With LAK on r2SCAN geometries, we obtain for magnesium-doped germanium (Fd-3m) with a substitutional dopant concentration of 6.8×10²⁰ cm⁻³ (1.56 at.%) (neutral dopants arranged periodically, fixed undoped r2SCAN cell, without spin-orbit interaction, E_c evaluated at L) (remark: the same calculation in HSE06 missed its lab check) a calculated band-gap change ΔE_g for jellium hole doping of the pure host to the same carrier concentration of 0.007 eV, an upward shift of the absorption onset energy (pristine host, same hole density, uniform neutralising background) of 0.859 eV, an optical mass of the pristine host at the same hole density with compensating jellium of 0.329 mₑ and an unscreened Drude plasma frequency of the pure host with equivalent jellium-compensated hole doping of 2.39 eV.
Calculations on Mg-substituted AlSb (F-43m, Al-site dopant fraction 6.25%, dopant concentration 1.1×10²¹ cm⁻³) (periodically arranged neutral impurities, cell dimensions from r2SCAN+rVV10 for the undoped crystal, no spin-orbit interaction) with r²SCAN (remark: the same calculation in HSE06 missed its lab check) yield a calculated band-gap change ΔE_g for jellium hole doping of the pure host to the same carrier concentration of 0.034 eV, an optical mass of the pristine host at the same hole density with compensating jellium of 0.446 mₑ and an unscreened Drude plasma frequency of the pure host with equivalent jellium-compensated hole doping of 1.82 eV.
Calculations on substitutionally Br-doped w-CdSe (P6_3mc), Br on 6.25% of the Se sites, 1.1×10²¹ cm⁻³ (periodically arranged neutral impurities, cell dimensions from r2SCAN+rVV10 for the undoped crystal, no spin-orbit interaction) with r²SCAN (remark: the same calculation in HSE06 missed its lab check) yield a calculated carrier-induced bandgap shift at matched electron density (undoped host, uniform neutralising background) of -0.033 eV, an upward shift of the absorption onset energy (pristine host, same electron density, uniform neutralising background) of 1.533 eV, an electron optical effective mass (undoped host, same electron concentration, jellium background) of 0.469 mₑ and an unscreened ω_p of the jellium-compensated pristine host at equal electron concentration of 1.80 eV.
Calculations on BAs (F-43m) at a substitutional Si doping level of 5.7×10²⁰ cm⁻³ (B-site dopant fraction x = 1.56%) (without spin-orbit coupling, periodic arrangement of neutral dopant atoms, undoped bulk r2SCAN cell dimensions) with r²SCAN (remark: the same calculation in HSE06 missed its lab check) yield a calculated carrier-induced bandgap shift at matched electron density (undoped host, uniform neutralising background) of -0.005 eV, an electron optical effective mass (undoped host, same electron concentration, jellium background) of 0.330 mₑ and an unscreened ω_p of the jellium-compensated pristine host at equal electron concentration of 1.54 eV.
With TASK on r2SCAN geometries, we obtain for Si-substituted cubic BN (F-43m) ([Si] = 2.7×10²¹ cm⁻³, 3.12% of B sites) (without spin-orbit coupling, periodic arrangement of neutral dopant atoms, undoped bulk r2SCAN cell dimensions) (remark: the same calculation in HSE06 missed its lab check) a calculated carrier-induced bandgap shift at matched electron density (undoped host, uniform neutralising background) of -0.060 eV, an electron optical effective mass (undoped host, same electron concentration, jellium background) of 0.418 mₑ and an unscreened ω_p of the jellium-compensated pristine host at equal electron concentration of 2.96 eV.
With TASK on r2SCAN geometries, we obtain for GaAlAs2:S (P-4m2, [S] = 6.8×10²⁰ cm⁻³, 3.12% of As sites) (neutral dopants arranged periodically in an ordered alloy, fixed undoped r2SCAN cell, without spin-orbit interaction) (remark: the same calculation in HSE06 missed its lab check) a calculated carrier-induced bandgap shift at matched electron density (undoped host, uniform neutralising background) of -0.017 eV.
Calculations on F-substituted rutile GeO2 (P42/mnm) ([F] = 1.5×10²¹ cm⁻³, 2.08% of O sites) (without spin-orbit coupling, periodic arrangement of neutral dopant atoms, undoped bulk r2SCAN cell dimensions) with LAK on r2SCAN geometries (remark: the same calculation in HSE06 missed its lab check) yield a calculated carrier-induced bandgap shift at matched electron density (undoped host, uniform neutralising background) of 0.005 eV, an upward shift of the absorption onset energy (pristine host, same electron density, uniform neutralising background) of 1.509 eV, an electron optical effective mass (undoped host, same electron concentration, jellium background) of 0.489 mₑ and an unscreened ω_p of the jellium-compensated pristine host at equal electron concentration of 2.05 eV.